{"compound": "rhombohedral YOF", "system": "As interstitial defect", "method": "DD-RSH-CAM", "remark": "a lower state may be missing; the host's gap may be too wide; this method missed its lab check", "transition level above valence band (+1/-1) [eV]": 4.88, "transition level below conduction band (+1/-1) [eV]": 3.65}
{"compound": "In-Ga-Zn oxide (amorphous, 5:1:3 metal atomic ratio)", "system": "O atom (neighbours Ga at 1.86 Å (which has 4 O), Zn at 1.96 Å (4 O), In at 2.22 Å (6 O), In at 2.41 Å (6 O)), quenched structure 4, no defects, broadening of 1 eV, energy axis shifted so the ZnO peak matches experiment", "method": "r²SCAN with a full core hole", "remark": "not checked against measurements; a learned potential made the glass", "peak cross-section of the O K-edge absorption (1st of 2 peaks) [Mb]": 1.07, "peak cross-section of the O K-edge absorption (2nd of 2 peaks) [Mb]": 1.10}
{"compound": "amorphous Ga-Zn oxide (Ga:Zn = 1:5)", "system": "H atom (of a hydroxyl; nearest O at 0.972 and 2.16 Å; its O has Zn at 2.00 Å (which has 4 O), Zn at 2.11 Å (4 O), Zn at 2.14 Å (4 O)) at interstitial H (charge +1; as a hydroxyl; nearest metals Zn at 2.4 Å, Zn at 2.5 Å, Zn at 2.5 Å, Zn at 2.6 Å and Zn at 2.6 Å)", "method": "HSE06 on r²SCAN geometries", "remark": "such values missed their lab check, which had only other elements; a learned potential made the glass", "quadrupole coupling C_Q of ²H [MHz]": 0.281, "field-gradient asymmetry η": 0.02}
{"compound": "a single Au adatom on monolayer h-BN", "system": "unreacted with the surface", "method": "rev-vdW-DF2", "remark": "the same calculation in r2SCAN+rVV10 missed its lab check", "binding energy against the free atom (positive if bound) [eV]": 0.38}
{"compound": "a 6-atom Ag cluster on Ti(0001)", "system": "lowest flat-lying form", "method": "DFT-PBEsol", "remark": "the program warned about an electronic state; the slab's magnetism may be an artefact", "shortest Ag-Ag distance within the cluster [Å]": 2.90, "shortest distance to a surface Ti atom [Å]": 2.71, "net Hirshfeld spin moment on the cluster [μB]": 0.0, "adhesion energy against the free cluster frozen in this shape (positive if bound) [eV]": 11.42}
{"compound": "reaction Cu(acac)2* → Cu(acac)* + acac* on Al-terminated θ-CuAl2(001) precovered with 15.9 Al per nm²", "system": "1.83 nm² cell, acac: acetylacetonate", "method": "harmonic transition-state theory on RPBE//rev-vdW-DF2", "remark": "a bond is so stretched that an adsorbate may be little more than its pieces; an adsorbed state may be short-lived; it may split as it lands; the saddle is mainly another motion than the bond's breaking; may be too fast, as any rise to the separated fragments isn't counted", "log10 of the forward rate constant in s⁻¹ (200 °C)": 12.1, "log10 of the forward rate constant in s⁻¹ (300 °C)": 12.2, "log10 of the forward rate constant in s⁻¹ (400 °C)": 12.2}
{"compound": "bare Mo(110)", "system": "surface Mo atom (bonded to 10 Mo, and to N of the adsorbate; level with the adsorbate-free surface's top heavy atom; one of 2 alike) beside intact adsorbed NO, coverage 0.89 per nm²", "method": "r²SCAN+rVV10", "shortest bond length Mo-Mo [Å]": 2.67, "longest bond length Mo-Mo [Å]": 3.29, "bond length Mo-N (to the adsorbate) [Å]": 1.98}
{"compound": "Co substituting for Ir at the Σ5 (310)[001] symmetric tilt grain boundary in CsCl-type IrAl", "system": "one solute atom per 0.85 nm²", "method": "DFT-PBEsol", "remark": "not checked against measurements", "Rice-Wang change in the work of separation per solute atom (negative if embrittling) (solute at its most stable site on either fracture surface) [eV]": 0.18}
{"compound": "gas-phase ion-pair formation e⁻ + V(NEtMe)2 → V(NEtMe)⁻ + NEtMe⁺ (rearranged) + e⁻", "method": "ωB97M-V//ωB97X-D3(BJ)", "remark": "not checked against measurements", "thermochemical threshold energy at 0 K [eV]": 7.82}
{"compound": "gaseous HfCp(NMe2)", "system": "name: (cyclopentadienyl)(dimethylamido)hafnium", "method": "ωB97M-V//ωB97X-D3(BJ)", "remark": "spin-contaminated", "change in the cation's energy on relaxing from the neutral's geometry (the cation is rearranged) [eV]": -0.60, "change in the anion's energy on relaxing from the neutral's geometry [eV]": -0.02}
{"compound": "surface reaction NbBr5_ads + H_ads → NbBr4_ads + HBr_ads on Si-terminated NbSi2(10-12)", "method": "harmonic transition-state theory on rev-vdW-DF2", "remark": "this method missed its lab check on barriers; a lower path, on which other bonds change too, may exist; probably too high; only an estimate, as no saddle converged; further bonds break past the saddle", "log10 of the forward rate constant in s⁻¹ (200 °C, per site at unit coverages)": -0.8, "log10 of the forward rate constant in s⁻¹ (300 °C, per site at unit coverages)": 1.9, "log10 of the forward rate constant in s⁻¹ (400 °C, per site at unit coverages)": 3.9, "log10 of the backward rate constant in s⁻¹ (300 °C, per site at unit coverages)": 7.0}
{"compound": "dried a-SiO2 slab with a free OH coverage of 1.4 nm⁻² and strained Si exposed at the surface", "system": "surface Si atom (bonded to 4 O, and to O of the adsorbate; 1.5 Å below the adsorbate-free surface's top heavy atom) beside intact adsorbed MeCHO, coverage = 0.69/nm2", "method": "PBEsol ΔSCF on r²SCAN+rVV10 geometries", "remark": "its lab check passed, but had no case like this; one small patch, and a learned potential made the glass; the surface is metastable, as it has a lower form; at best metastable, as a reacted form is lower", "core-level Si 2p3/2 binding energy (from the vacuum level of the adsorbate-free surface, calibrated to one measured line) [eV]": 109.29, "core-level Si 2p3/2 binding-energy shift (relative to the substrate's own line) [eV]": 0.72}